hexagonal BN, O_N–O_N pair, at the measured lattice, charge 0
functional: DFT (r2SCAN)
Bader charge of B (one atom 1.6 Å from the defect's centre): 1.54 e
Bader charge of B (one atom 1.7 Å from the defect's centre): 2.27 e
Bader charge of B (one atom 1.9 Å from the defect's centre): 2.27 e
Bader charge of N (one atom 2.1 Å from the defect's centre): -2.22 e
Bader charge of N (one atom 2.4 Å from the defect's centre): -2.20 e
Bader charge of B (one atom 2.4 Å from the defect's centre): 2.27 e